DFT results

compound, case, theory, remark, result
Al0.625Ga0.375As0.125P0.875/In0.3125Ga0.6875As0.9375P0.0625 on AlAs(001), -, HSE06 + spin-orbit coupling, -, electron barrier from the first layer into the second -0.196 eV; hole barrier from the first layer into the second -0.667 eV; calculated first layer's gap 1.800 eV; calculated second layer's gap 0.938 eV
TiSe2 contact to monolayer PtSe2, -, r2SCAN+rVV10 with HSE06 band edges, "this method failed a lab check: a barrier's change between two contacts, against spectra", electron barrier 1.234 eV; hole barrier 0.507 eV
Ba/GaSb(100) interface, -, r2SCAN with HSE06 band edges, this method failed a lab check: a barrier's change between two contacts on one III–V crystal; this method failed a lab check: a barrier's change between two nitrides or other such compounds on Si or Ge, electron barrier 0.13 eV; hole barrier 0.41 eV
Hf(0001) (P63/mmc)/LiO(0001) (P63/mmc) interface, -, r2SCAN+rVV10, this method failed a lab check: work of separation, work of separation 10.78 J/m²
ZnSe(111)A (F-43m) deposited on InSe(0001) (R3m), -, r2SCAN+rVV10 with HSE06 band edges, -, valence offset (film less substrate) 0.65 eV; conduction offset (film less substrate) 1.87 eV
tin replacing silicon at the interface between CoSi2(110) and Si(110), 1.59×10¹⁴ cm⁻², HSE06 hybrid DFT, the contact is strongly strained; an idealized interface; the same calculation in r2SCAN failed its lab check, segregation energy (from the interior of Si) -0.20 eV; segregation energy (from the interior of CoSi2) -1.06 eV; partition energy (inside CoSi2 less inside Si) 0.86 eV
TaRuSb(110) (F-43m)/HfO2(100) (P42/nmc) interface, -, r2SCAN+rVV10, -, work of separation 2.07 J/m²; shortest distance across 1.94 Å; interface dipole 1.43 eV
P-3m1 Sc2C(0001) on R-3c Ga2O3(0001), -, r2SCAN+rVV10, this method failed a lab check: work of separation, work of separation 2.30 J/m²